When the AgMg (110)/B-terminated aluminium diboride-type HfB₂ (0001) interface is calculated with r2SCAN+rVV10, the separation work is 3.21 J/m^2, the interfacial work of adhesion (bounded above by 2γ of the metal) is 2.18 J/m^2, the contact angle is 0 ° and the interfacial spacing d is 2.02 angstrom.